{"formula": "α-cristobalite SiO2(101) with 4.9 single silanols per nm²", "case": "reaction B-O-H* + AlMe3 → B-O-AlMe2* + CH4 (next cycle's ligand exchange; following O-H* + BCl3 → O-BCl2* + HCl and then O-BCl2* + H2O → O-BCl(OH)* + HCl and then O-BCl(OH)* + H2O → O-B(OH)2* + HCl; the grafted B is bonded to one O of the surface), 1.63 nm² cell", "xc": "rev-vdW-DF2//r2SCAN+rVV10", "remark": "not checked against measurements", "adsorption energy prior to reaction (negative values indicate binding) [eV]": -0.96}